Computed values

According to r²SCAN+U+rVV10, CsSrTiI6 [P1] has a sizes of spin moments (with spin-orbit coupling, Ti) of 0.97 μB and a net spin moment (with spin-orbit coupling) of 1.00 μB per formula unit.

At the r²SCAN+rVV10 level, Br2Cl4TcTl2 [I4/mmm] shows a sizes of spin moments (with spin-orbit coupling, Tc) of 2.02 μB.

At the DFT (r2SCAN) level, BiO6RuSr [P-31c] shows a sizes of spin moments (with spin-orbit coupling, Ru) of 1.46 μB.

According to DFT (r2SCAN), O6PoPu2 [P-3m1] has a sizes of spin moments (with spin-orbit coupling, Pu) of 3.46 μB.

At the r²SCAN+U+rVV10 level, TlSrCrCl6 [P-31c] shows a sizes of spin moments (with spin-orbit coupling, Cr) of 2.76 μB.

According to r²SCAN+rVV10, AgBr6RbRe [P-31c] has a sizes of spin moments (with spin-orbit coupling, Re) of 1.90 μB.

According to r²SCAN+rVV10, Ba4BiSbN [I4mm] has a sizes of spin moments (with spin-orbit coupling, N) of 0.64 μB and a net spin moment (with spin-orbit coupling) of 0.68 μB per formula unit.

According to DFT (r2SCAN), C2NiPu [Amm2] has a sizes of spin moments (with spin-orbit coupling, Pu) of 4.44 μB.

According to DFT (r2SCAN), FeNi6Pt [P-6m2] has a sizes of spin moments (with spin-orbit coupling, Fe) of 3.26 μB, a sizes of spin moments (with spin-orbit coupling, Ni) of 0.82 μB, a sizes of spin moments (with spin-orbit coupling, Pt) of 0.39 μB and a net spin moment (with spin-orbit coupling) of 8.06 μB per formula unit.

According to r²SCAN+U+rVV10, Cs3NaMn2I9 [P-3m1] has a sizes of spin moments (with spin-orbit coupling, Mn) of 4.48 μB and a net spin moment (with spin-orbit coupling) of 9.28 μB per formula unit.

According to DFT (r2SCAN), BeCrS3Tl [Cmcm] has a sizes of spin moments (with spin-orbit coupling, Cr) of 2.77 μB.

According to r²SCAN+U+rVV10, Br9LiMn2Tl3 [P-3m1] has a sizes of spin moments (with spin-orbit coupling, Mn) of 4.29 μB and a net spin moment (with spin-orbit coupling) of 9.02 μB per formula unit.